DFT results

We ran GGA-PBEsol on the (100) face of ZnCd2S2Se (#119) (6.1 Å thick film) and found that its conduction band minimum below the vacuum level is 4.07 eV.
We ran GGA-PBEsol on the (001) surface of Co2GeS2Se (P21) (16.6 Å film) and found that its conduction band minimum below the vacuum level is 4.94 eV.
We ran DFT-LDA on the (010) surface of SiGe (Cm) (6.0 Å film, hydrogen-capped) and found that its conduction band minimum below the vacuum level is 3.13 eV.
When an ultrathin sheet of Sn2HfS6 (#148) (2L) is calculated with HSE06@PBE, the conduction band minimum below the vacuum level is 5.52 eV.
We ran GGA-PBEsol on the (11-20) face of HfSiC2 (#160) (9.8 Å thick film) and found that its conduction band minimum below the vacuum level is 2.99 eV.
We ran HSE06@PBE on the (110) surface of CsCl-type CsBr (Pm-3m) (12.0 Å film) and found that its conduction band minimum below the vacuum level is 1.00 eV.
We ran rVV10 on an ultrathin sheet of ordered W0.5Mo0.5O3 (#26) (3L) (remark: doubtful) and found that its conduction band minimum below the vacuum level is 8.57 eV.
We ran HSE06 hybrid DFT on the (010) face of PbSnSTe (#8) (6.6 Å thick film) and found that its conduction band minimum below the vacuum level is 3.90 eV.
When a neutral Se vacancy (site 1 of 6) in a sheet of BiSb3Se6 (20-atom cell) is calculated with GGA-PBEsol, the conduction band minimum below the vacuum level is 4.66 eV.
In experiments on AlN (phase not stated), the electron affinity is 1.9 eV (clean surface, approximate). When the (11-20) surface of layered hexagonal AlN (P63/mmc) (9.9 Å film) is calculated with r2SCAN+D3(BJ), the conduction band minimum below the vacuum level is 2.21 eV.
When the (11-20) face of YKS2 (#166) (6.1 Å thick film) is calculated with AM05, the conduction band minimum below the vacuum level is 2.21 eV.
Measurements on ZnS (zincblende, F-43m) find an electron affinity of 3.9 eV. When the (10-10) surface of 6H-ZnS (P63mc) (7.8 Å film) is calculated with GGA-PBE, the conduction band minimum below the vacuum level is 4.17 eV.
When a (0001) film of Si3N4 (about 7 Å thick, with As for the outermost N) is calculated with HSE06@PBE, the conduction band minimum below the vacuum level is 3.91 eV.
We ran rev-vdW-DF2 on an ultrathin sheet of ordered SnS0.5Se0.5 (#38) (2L) (remark: doubtful) and found that its conduction band minimum below the vacuum level is 3.75 eV.
We ran rev-vdW-DF2 on an ultrathin sheet of rhombohedral chromic bromide (2L) and found that its conduction band minimum below the vacuum level is 4.91 eV.
When an ultrathin sheet of 2H-WSSe (#186) (3L) is calculated with PBE0@PBE (remark: doubtful), the conduction band minimum below the vacuum level is 2.73 eV.
When the (11-20) surface of AlBN2 (R3m) (8.5 Å film) is calculated with PBEsol+D3(BJ), the conduction band minimum below the vacuum level is 2.63 eV.
We ran optB88-vdW on the (010) face of orthorhombic lithium gallium disulfide (15.8 Å thick film) and found that its conduction band minimum below the vacuum level is 3.77 eV.
We ran DFT-LDA on an ultrathin sheet of SO6I2 (#15) (1-layer) and found that its conduction band minimum below the vacuum level is 5.46 eV.
Measurements on ZnO (wurtzite, P63mc) find an electron affinity of 4.35 eV. When the (110) face of body-centered tetragonal zinc monoxide (5.9 Å thick film) is calculated with r2SCAN+D3(BJ), the conduction band minimum below the vacuum level is 4.64 eV.
When an ultrathin sheet of manganic chloride (#153) (1-layer) is calculated with HSE06 hybrid DFT (remark: not the ground state), the conduction band minimum below the vacuum level is 6.26 eV.
When the (11-20) face of CuPt-ordered In0.5Al0.5P (#160) (16.2 Å thick film) is calculated with rVV10, the conduction band minimum below the vacuum level is 4.22 eV.
When MoS2 (P63/mmc) is measured, the electron affinity is 4 eV. We ran DFT-LDA on an ultrathin sheet of 3R-molybdenum(IV) sulfide (3L) (remark: doubtful) and found that its conduction band minimum below the vacuum level is 4.60 eV.
Experiment gives GaN (P63mc) an electron affinity of 4.11 eV. When the (110) face of zinc-blende gallium mononitride (6.4 Å thick film) is calculated with r2SCAN meta-GGA, the conduction band minimum below the vacuum level is 3.97 eV.